Calculated properties

Task: estimate the rVV10 result for Ga$_{4}$P$_{2}$AsSb (I$\bar{4}$2m).
Answer: theoretical smallest direct gap 0.496 eV

Q: What does r2SCAN+D3(BJ) give for BrF$_{5}$ (Cmc2$_{1}$) (at 3 GPa)?
A: The theoretical smallest direct gap is 4.087 eV.